DFT results

| Formula | Case | Theory | Remark | ΔE vs. perovskite [meV per formula unit] |
|---|---|---|---|---|
| SrCeO3 in its ilmenite form | at zero stress | r2SCAN+rVV10 | not checked against measurements; the ilmenite-type cell's phonons weren't tested | 193.0 |